Calculated properties

CdGa4Sb4Se in R3m; r²SCAN+rVV10; V/N 28.4 Å^3/atom
HfW2O6 in Pnma, (100) surface; DFT (r2SCAN); ionization potential 4.31 eV
(101̄) Sc₃SiSe₂ surface in C2/c, No. 15; r²SCAN+rVV10; work function φ 3.56 eV
Ga₂Ir₂Ru₂CsAs₂ in P4̄m2, No. 115; DFT (r2SCAN); shear modulus G 45 GPa; E-modulus 110 GPa
Tb-Rh-Al compound TbRhAl₂ in Cmcm, No. 63; DFT (r2SCAN); V/N 18.8 Å^3/atom
Cs₂AuH₂ (cesium gold hydride) in I4/mmm, No. 139, (100) face; r²SCAN+rVV10; surface energy per unit area 0.22 J/m²
ZrSe₅ (zirconium selenide) in Cmcm, No. 63; rev-vdW-DF2; net magnetization 0.00 μ_B/atom
Na₃Al₂V₃O₁₂ (sodium aluminum vanadium oxide) in Ia3̄d, No. 230; r²SCAN+U; bulk elastic modulus 109 GPa
PbSm₂ZrO₇ (lead samarium zirconium oxide) in Pmm2, No. 25; DFT (r2SCAN); V/N 13.9 Å^3/atom
TiAlGe (titanium aluminum germanide) in P4/nmm, No. 129; DFT (r2SCAN); ρ_calc 4.91 g/cm3; formation energy with respect to competing phases 49 meV atom⁻¹; E_coh 4.50 eV per atom; DOS(E_F) 0.49 per eV per atom
BiAg₂IClF₃ in P1̄, No. 2; hybrid DFT (HSE06); V/N 26.1 Å^3/atom
MgZrN₂ (magnesium zirconium nitride) in R3m, No. 160, neutral nitrogen vacancy (V_N); DFT (r2SCAN); change in net magnetic moment per vacancy 0.00 μB
TlRhS₂ (thallium rhodium sulfide) in R3̄m, No. 166, (0001) face; r²SCAN+rVV10; ionization potential 3.35 eV
Nb5IrB4 in Pmmn; DFT (r2SCAN); net magnetization 0.00 μ_B/atom
Sc3AlO6 in Ia-3; DFT (r2SCAN); net magnetization 0.00 μ_B/atom
(112) In₂₃MnAs₇TeSe₂₄ surface in Cm, No. 8; r²SCAN+rVV10 (remark: perhaps lowered by a distortion); surface energy per unit area 0.59 J/m²
Zr₂Ir₆B (zirconium iridium boride) in Fm3̄m, No. 225; DFT (r2SCAN); formation energy per atom -0.89 eV per atom
LaC₆N₉ in Cmcm, No. 63; DFT (r2SCAN); ρ_calc 2.31 g/cm3; formation energy with respect to competing phases 279 meV atom⁻¹; E_coh 5.84 eV per atom
α-PbO2-type GeO₂; r²SCAN+rVV10; energy separation to the next conduction band at the CBM 3.91 eV; smallest separation ΔE_min to the next band for near-edge hole states 0.03 eV; smallest principal effective mass of holes 0.89 m₀; m_h* along the heaviest direction 13.05 m₀; absolute VBM offset between spin channels 0.00 eV; energy separation to the next band at the valence band maximum 0.15 eV
ZrAs2O7 in P-1; DFT (r2SCAN); net magnetization 0.00 μ_B/atom
Ti-Co-Be compound Ti₆Co₈Be₁₅ in Fm3̄m, No. 225; DFT (r2SCAN); shear modulus G 99 GPa; E-modulus 235 GPa
HfTa2C3 in Immm; DFT (PBEsol); V/N 11.3 Å^3/atom
(110) SnGe₄Si surface in P4₂/n, No. 86; r²SCAN+rVV10; surface energy per unit area 1.01 J/m²
LaAlN2 in P21/c; DFT (r2SCAN); shear modulus G 45 GPa; E-modulus 119 GPa